First-principles data

Crystal; Theory; Remark; Energy of the proposed path's top above the separately adsorbed reactants [eV]
reaction H2* + F* → HF* + H* on Al-terminated D023-ZrAl3(110); r2SCAN+rVV10//rev-vdW-DF2; "the same calculation in rev-vdW-DF2 missed its lab check; no saddle was found on the path"; 1.57